- CuAg$_2$BaF$_8$ [I$\bar{4}$]: HSE computed smallest valence-to-conduction band separation at the same k-point 0.89 eV